Computed values

r²SCAN molecular dynamics run on amorphous HfO2 with 6.7 OH per nm², then with OH replaced by Cl at 6.7 per nm², recoil ejection of HfCl4 from the surface, 11.8 eV outward normal kick, whole HfCl4 moiety with shared ligands, anchored by 2 Hf-O and 4 Cl-Hf bonds, Hf 2.37 Å below the highest atom, 1.19 nm² cell, 0 K, 1 trajectory (remark: a learned potential made the glass) finished: increase in potential energy at t = 20.04 fs = 1.86 eV, increase in potential energy at t = 44.04 fs = 4.30 eV, increase in potential energy at t = 74.04 fs = 6.25 eV, increase in potential energy at t = 110.04 fs = 7.70 eV, increase in potential energy at t = 158.04 fs = 9.05 eV, increase in potential energy at t = 227.04 fs = 8.44 eV
harmonic transition-state theory on r²SCAN+rVV10//rev-vdW-DF2 run on CH3CH2OH* → CH3CHOH* + H* on Mo(110) precovered with 10.7 CO/nm², surface cell area 1.12 nm² (remark: the same calculation in rev-vdW-DF2 missed its lab check on clean surfaces' barriers; includes a transfer of charge that depends on the cell, and is probably overstated) finished: log10 of the site-normalized backward rate constant in s⁻¹ at unit coverages, 300 °C = 2.6
RPBE//rev-vdW-DF2 run on SiH2Cl2 adsorbed on Si-terminated Mo3Si(110) precovered with 14.8 F per nm², 1.35 nm² cell (remark: the same calculation in rev-vdW-DF2 missed its lab check on clean surfaces; the surface itself rearranges; the layer rearranges into a lower form than its reference; it may split as it lands; an adsorbed state may be short-lived; may include a further rebuilding of the surface; it binds differently on the clean surface) finished: change in adsorbate binding energy from the clean surface (positive = weakened, negative = strengthened) = 0.88 eV
LAK with a full core hole on r²SCAN geometries run on amorphous In-Ga oxide (In:Ga = 1:5), O atom (neighbours Ga at 1.89 Å (which has 4 O), Ga at 1.95 Å (5 O), Ga at 2.13 Å (5 O), In at 2.64 Å (6 O); 1.8 Å from the defect) at an O vacancy (charge +2; the missing O was bonded to 3 Ga; nearest metals Ga at 1.9 Å, Ga at 1.9 Å, Ga at 2.0 Å, Ga at 3.5 Å and Ga at 3.6 Å), 1 eV broadening, energy scale calibrated to ZnO's measured peak (remark: such values missed their lab check; a learned potential made the glass) finished: oxygen K-edge XAS onset (0.25 Mb cross-section threshold) = 532.39 eV, center of gravity of the O K-edge absorption from 528 to 548 eV = 538.28 eV, O K-edge XANES peak energy (peak 1 of 3) = 534.1 eV, photon energy of O K-edge absorption peak 2 of 3 = 538.8 eV, energy of the 3rd of 3 peaks in the O K-edge XAS spectrum = 546.8 eV
optB88-vdW//rev-vdW-DF2 run on POF3_ads on rhodium (100) (remark: the same calculation in rev-vdW-DF2 missed its lab check) finished: adsorption energy (negative values indicate binding) = -0.84 eV, formation energy referenced to gas-phase H2O, PH3, HF and H2 = -2.76 eV
r²SCAN on HSE06 geometries run on alpha-Al2O3 in R-3c, Os on Al's site, charge +2, spin 3/2, about C3 symmetry, nucleus: O with 3 Al at 1.90 to 2.07 Å and 1 Os at 1.91 Å, 1.91 Å from the atom with the most spin, mean of 3 alike finished: ¹⁷O NQCC = -3.50 MHz, atomic spin population (Voronoi partitioning) = 0.188 electrons
rev-vdW-DF2 run on the reaction AlH(Cp)* → AlH* + (Cp)* on Al-terminated D023-ZrAl3(110) (remark: this method puts whole depositions too far uphill) finished: energy change of the surface reaction, each species adsorbed on its own = 0.21 eV
r²SCAN run on amorphous indium gallium zinc oxide with an atomic ratio of In:Ga:Zn = 1:3:6, O atom (bonded to 2 Ga and 1 Zn; 2.62 Å from the defect) at interstitial H (charge -1; as H on metal; nearest metals Zn at 1.6 Å, Zn at 1.7 Å, Zn at 2.8 Å, Zn at 2.8 Å and Ga at 2.9 Å) (remark: not checked against measurements; a learned potential made the glass; usually not the lowest form at this charge; includes a lasting rearrangement of the glass; without the cell's charged background, about 0.2 eV higher per unit of positive charge; with the core hole its sign may differ) finished: initial-state O 1s core-level shift (CLS) from the mean O binding energy in the defect-free film = 0.14 eV, initial-state chemical shift of the O 1s XPS binding energy from the same atom's defect-free value = -0.27 eV